First-principles data

tetragonal SrSnO₃ (external pressure of 3 GPa) was studied in PBEsol, where its effective mass of electrons equals 0.30 m₀.
Within LDA, Fe₆CoAl in P4/mmm, #123 is found to have a net magnetic moment μ of 1.8 μB/atom.
Ni₄TiSi₃ in Cmm2, #35 was studied in OFR2, where its E_form equals -0.4 eV/atom.
Ag₄CuNiSn₂ in Pm, #6 (uniaxially strained by -0.5% along [100]) was studied in PBEsol, where its mean atomic volume equals 16 Å³/atom.
Within PET-OMat-S (machine-learned potential), LaY₂RhPd₂Al₃ in Amm2, #38 (uniaxially strained by -1.5% along [001]) is found to have a mean atomic volume of 21 Å³/atom.
PdNiPtSi2 in Pmc21 (+1.2% biaxial strain in the (100) plane) was studied in r2SCAN, where its a-axis lattice constant equals 2.850 angstrom, its length of lattice vector b equals 6.915 angstrom, its c equals 6.767 angstrom, its ρ_calc equals 10.37 g/cc, its ⟨dNN⟩ equals 2.403 angstrom and its shortest Si nearest-neighbour distance equals 2.380 angstrom.
C₄H₁₆B₅NO₁₁ in P1, #1 (-1.5% equibiaxial strain in (001)) was studied in rVV10 (remark: doubtful: the cell isn't fully relaxed), where its effective mass of electrons equals 0.72 m₀.
RbLiCrO₄ in P31c, #159 was studied in HSE06+BSE, where its binding energy E_bind of the lowest momentum-direct exciton equals 3.232 eV.
C₄H₁₆Cl₆N₂Pt in Immm, #71 (external pressure of 2 GPa) was studied in r2SCAN+D3(BJ), where its mean atomic volume equals 11 Å³/atom.
Within PBEsol, PbHg2Zn3Se6 in Pmm2 is found to have an effective mass of electrons of 0.09 m₀.
Ag7Ni in C2/m was studied in EAM (force field), where its softest optical mode frequency at q = 0 (negative if unstable) equals 57.15 1/cm.
Within PBEsol, CsAuS in Cmcm, #63 is found to have a bulk elastic modulus of 14 GPa.
W₃Si₂ in P4/mbm, #127 (lattice parameters set to Nb₃Si₂ values) was studied in r2SCAN, where its bulk elastic modulus equals 162 GPa.
Within BEEF-vdW, BeMg₃TeS₃ in Amm2, #38 is found to have an optical absorption threshold at 10 per micron of 3.829 eV, a reflectance (589 nm) of 16.76 %, a refractive index n (λ = 589 nm) of 2.386, an Im(ñ) at 589 nm of 0.000, a refractive index n (λ = 193 nm) of 2.426 and an Im(ñ) at 193 nm of 1.947.
Nb₃Mo₂VC₂N₄ in Cm, #8 was studied in PBEsol, where its E_form equals -0.7 eV/atom.
Within GFN1-xTB (tight binding), Ga₇NP₃As₃ in R3m, #160 is found to have a mean atomic volume of 22 Å³/atom.
Sc₂TiNbGe₂ in P-4m2, #115 (+3% equibiaxial strain in (001)) was studied in OFR2, where its density of states within about 0.2 eV of the Fermi energy equals 0.663 states/eV per atom.
Ba3Ga4Ge2 in C2/m was studied in r2SCAN, where its a-axis lattice constant equals 12.72 angstrom, its length of lattice vector b equals 4.371 angstrom, its c equals 9.107 angstrom, its ρ_calc equals 5.489 g/cc, its ⟨dNN⟩ equals 2.845 angstrom and its angle β between the conventional lattice vectors a and c equals 92.12 degrees.
Within r2SCAN, FeCo₃Pt in P2₁/m, #11 (-0.75% equibiaxial strain in (001)) is found to have a net magnetic moment μ of 1.7 μB/atom.
K₃MoSe₄ in I-43m, #217 (lattice parameters set to K₃MoS₄ values) was studied in r2SCAN, where its density of states within about 0.2 eV of the Fermi energy equals 0.421 states/eV per atom, its spin polarization near the Fermi level equals 99.94 % and its largest single-site spin moment (m_max) equals 0.851 μ_B.
Within r2SCAN, TiCoGe in P-62m, #189 (remark: doubtful: it relaxed to a cell whose proportions differ from the given one's by over 8%) is found to have a bulk elastic modulus of 164 GPa.
Within r2SCAN, Ti₄WCu₃ in P4/mmm, #123 (-4.5% equibiaxial strain in (100)) is found to have a computed bandgap of 0.0 eV.
Within LDA, Zr3TiS2Se6 in C2/m (remark: doubtful: the gap is so narrow that the bands may be crossed or inverted) is found to have a computed bandgap of 0.1 eV.
Within PBEsol, SrMg2P2O8 in R3m is found to have an E_form of -2.6 eV/atom.
Within r2SCAN, Mn₃N in P6₃22, #182 (+0.8% equibiaxial strain in (10-10)) is found to have a c of 4.556 angstrom, a ρ_calc of 6.359 g/cc, a ⟨dNN⟩ of 1.966 angstrom, a shortest N nearest-neighbour distance of 1.966 angstrom, a d_max from N to its first coordination shell of 1.976 angstrom and a lattice strain Δd/d0 of the (10-10) planes of -0.460 %.
MgHfPtZn in P4₂/mmc, #131 (+1.2% equibiaxial strain in (001)) was studied in r2SCAN, where its lattice strain Δd/d0 of the (001) planes equals -1.744 %.
Within r2SCAN, ZrTiCoSi2 in I-4m2 is found to have an E_form of -0.6 eV/atom.
Within PBEsol+SOC, Au₂Ag₂Ga in P4/mbm, #127 is found to have a computed bandgap of 0.0 eV.
CdTaNi₂ in P4/mmm, #123 was studied in AM05, where its computed bandgap equals 0.0 eV.
Within BEEF-vdW, Y3Cu3AlIn2 in Amm2 (Amm2 order with 33% unlike pairs) (remark: doubtful: it includes the strain energy of another functional's geometry) is found to have an E_form of -0.4 eV/atom.
Within PBEsol, LiNaPb2Cl6 in R3 is found to have a ρ_calc of 4.178 g/cc, a ⟨dNN⟩ of 2.650 angstrom, an a-axis lattice constant of 7.021 angstrom, a c of 18.35 angstrom and a Na-site bond length averaged over the 6 nearest neighbours of 2.770 angstrom.
PdAuSb₄ in P4/mmm, #123 was studied in r2SCAN, where its softest optical mode frequency at q = 0 (negative if unstable) equals 61.65 1/cm.